crystal; system; method; remark; minimum Ru-N distance from the solute [Å]; minimum Ru-Ir distance from the solute [Å]; minimum Ru-Ti distance from the solute [Å]; net Bader charge of the Ru solute [e]; Voronoi volume of the Ru solute [Å³]
Ru at the Ir/TiN coincidence phase boundary with (111) planes facing each other and N-terminated TiN; most energetically favourable site, 1 impurity atom per 1.02 nm², cell matching 16:13, misorientation 13.9°, strain on TiN 0.8%/0.8%; r²SCAN; an idealized interface, with no sites tried inside the TiN; 2.16; 2.57; 2.90; 0.56; 13.6